* bare Ru(0001) as against amorphous SiO2 with 4.1 × 10¹⁴ OH/cm², initial uptake of RuO4 after the inhibitor butylamine (100 Pa; a full layer wherever it stays), 10 Pa precursor partial pressure: transition-state theory on r²SCAN+rVV10 (no better than guessing on published processes) (remark: this method missed its lab check on sticking probabilities; first steps on ideal surfaces, not a film's selectivity; one patch of a glass that a learned potential made; the limits are for a further step that takes 1 s or no time; the slab has a lower form; this approach missed its lab check on selectivity; uptake on Ru(0001) may be too high) lower limit of log10 of the uptake rate on Ru(0001) over that on SiO2 (150 °C) 11.3, lower limit of log10 of the uptake rate on Ru(0001) over that on SiO2 (250 °C) 10.0, lower limit of log10 of the uptake rate on Ru(0001) over that on SiO2 (350 °C) 9.1, upper limit of log10 of the uptake rate on Ru(0001) over that on SiO2 (150 °C) 23.4, upper limit of log10 of the uptake rate on Ru(0001) over that on SiO2 (250 °C) 22.0, upper limit of log10 of the uptake rate on Ru(0001) over that on SiO2 (350 °C) 21.1